DFT results

According to r2SCAN+rVV10, a rearranged form of bare C54-TiSi2(001), after adsorbing 11.5 H per nm² (1.57 nm² cell) (remark: a rebuilt layer, which a real surface needn't reach; from a provisional projection) has a mean H-Ti ICOHP (added H bonded to 1 Si and 1 Ti) of -1.42 eV, a mean H-Ti bond order ICOBI (added H bonded to 1 Si and 1 Ti) of 0.24, a mean H-Si ICOHP (added H bonded to 1 Si and 1 Ti) of -4.32 eV and a mean H-Si bond order ICOBI (added H bonded to 1 Si and 1 Ti) of 0.56.